Simulation summary

| compound | system | method | remark | log10(r_net / s⁻¹) per site at 150 °C, competing reactions neglected | log10(r_net / s⁻¹) per site at 250 °C, competing reactions neglected | log10(r_net / s⁻¹) per site at 350 °C, competing reactions neglected |
|---|---|---|---|---|---|---|
| clean (111) facet of Cu | reaction [C6H4N3]* + Ru(EtCp)2 → EtCp* + [C6H4N3]Ru(EtCp)* (Ru(EtCp)2 = bis(ethylcyclopentadienyl)ruthenium) at a full inhibitor layer of benzotriazole (bound by benzotriazole → C6H4N3* + ½ H2; 4.7 per nm²), 1.48 nm² cell, gas at 10 Pa | transition-state theory on rev-vdW-DF2//r2SCAN+rVV10 | not checked against measurements; a surface atom is drawn up, over an unknown barrier; from a constrained structure, not a true saddle; the final products' energy is unknown; with estimated vibrations | -69.9 | -56.6 | -47.6 |